Simulation summary

CH$_{3}$C(CH$_{2}$)O(a) → CH$_{2}$C(CH$_{2}$)O(a) + H(a) on the Ru(10$\bar{1}$5) facet by harmonic transition-state theory on r²SCAN+rVV10//rev-vdW-DF2 (remark: the same calculation in rev-vdW-DF2 missed its lab check on barriers) => log10 of the forward rate constant in s⁻¹ at 200 °C 9.3, log10 of the forward rate constant in s⁻¹ at 300 °C 9.8, log10 of the forward rate constant in s⁻¹ at 400 °C 10.1, 300 °C reverse rate constant per site at unit coverages, log10(k/s⁻¹) 5.9
amorphous gallium zinc oxide with an atomic Ga:Zn ratio of 1:5, Zn atom (bonded to 3 O; 3.90 Å from the defect) at an O vacancy (charge +2; the missing O was bonded to 4 Zn; nearest metals Zn at 2.3 Å, Zn at 2.7 Å, Zn at 2.8 Å, Zn at 3.4 Å and Zn at 3.7 Å) by r2SCAN meta-GGA (remark: not checked against measurements; a learned potential made the glass; without the cell's charged background, about 0.2 eV higher per unit of positive charge; with the core hole its sign may differ) => initial-state ΔBE(Zn 1s) vs. the Zn mean in the defect-free film 0.03 eV, initial-state contribution to the Zn 1s binding energy shift, referenced to the same atom with no defect present -0.52 eV